{"formula": "clean Ru(0001)", "case": "C atom (in C4CrO4; bonded to O and Cr; one of 2 alike) of reacted Cr(CO)6 (split into C4CrO4 (on Ru) and 2 × CO (on Ru)), 0.99 nm⁻² coverage", "xc": "r2SCAN+rVV10", "remark": "other products may be lower", "C–O bond length [Å]": 1.14, "C–Cr bond length [Å]": 1.87, "z coordinate relative to the highest non-hydrogen atom of the slab without adsorbate [Å]": 3.5}
{"formula": "CH3-terminated α-cristobalite SiO2(101) (4.9 Si-CH3/nm²)", "case": "C atom (in C5H8O2; bonded to O and 2 C, and to C of the surface) of reacted acetylacetone (enol) (turned into C6H11O2 (with CH3 from the slab, on Si)), 0.61 nm⁻² coverage", "xc": "r2SCAN+rVV10", "remark": "other products may be lower", "C–O bond length [Å]": 1.48, "minimum bond distance r_min(C–C) [Å]": 1.50, "length of the longest carbon–carbon bond [Å]": 1.52, "adsorbate–surface C–C bond length [Å]": 1.53, "z coordinate relative to the highest non-hydrogen atom of the slab without adsorbate [Å]": 0.8}
{"formula": "pristine (0001) facet of α-phase Al2O3", "case": "C atom (bonded to 2 O and C, and to O of the surface) of intact adsorbed CF3COOH, 0.73 nm⁻² coverage", "xc": "r2SCAN+rVV10", "remark": "at best metastable, as a reacted form is lower; a bond of the surface opens", "C–O bond length [Å]": 1.35, "d_C-C [Å]": 1.56, "distance from adsorbate C to the bonded surface O atom [Å]": 1.53, "z coordinate relative to the highest non-hydrogen atom of the slab without adsorbate [Å]": 1.7}
{"formula": "monoclinic HfO2", "sg": "P21/c", "case": "C-Sc pair (C(O)–Sc(Hf)), q = +2, 3-coordinate O site, point group C1", "xc": "HSE06 at r2SCAN's lattice", "defect bond length d_C-O (shortest) [Å]": 1.361}
{"formula": "clean NiAl(110) slab", "case": "C atom (in CO; bonded to O, and to Ni of the surface) of reacted COS (split into CO (on Ni) and S (on Al and Ni)), 1.08 nm⁻² coverage", "xc": "r2SCAN+rVV10", "remark": "other products may be lower", "C–O bond length [Å]": 1.15, "distance from adsorbate C to the bonded surface Ni atom [Å]": 1.75, "z coordinate relative to the highest non-hydrogen atom of the slab without adsorbate [Å]": 1.8}
{"formula": "Mo(110), with half a layer of O in threefold hollows (2×1)", "case": "C atom (bonded to O and Ru, and to 2 Mo of the surface) of intact adsorbed tricarbonyl(2,3-dimethylbutadiene)ruthenium, coverage 0.89 per nm²", "xc": "r2SCAN+rVV10", "remark": "at best metastable, as a reacted form is lower", "C–O bond length [Å]": 1.25, "C–Ru bond length [Å]": 2.03, "shortest C(adsorbate)–Mo(surface) bond length [Å]": 2.22, "d_max(C–Mo_surf) [Å]": 2.25, "z coordinate relative to the highest non-hydrogen atom of the slab without adsorbate [Å]": 0.7}
{"formula": "clean Pt(111)", "case": "C atom (in C8H10O2Ru; bonded to O and Ru, and to Pt of the surface; one of 2 alike) of the adsorbed product of the step Ru(dmbd)(CO)3 → Ru(dmbd)(CO)2* + CO* (dmbd = 2,3-dimethylbutadiene), 0.94 nm⁻² coverage", "xc": "r2SCAN+rVV10", "remark": "the program warned about the relaxation's electronic state; the product may have lower forms", "C–O bond length [Å]": 1.17, "C–Ru bond length [Å]": 2.00, "distance from adsorbate C to the bonded surface Pt atom [Å]": 2.01, "z coordinate relative to the highest non-hydrogen atom of the slab without adsorbate [Å]": 2.2}
{"formula": "β-Ga2O3", "sg": "C2/m", "case": "interstitial C, q = 0, 3-coordinate O site, point group C1", "xc": "RPBE at r2SCAN's lattice", "d(C–O) at the defect [Å]": 1.263}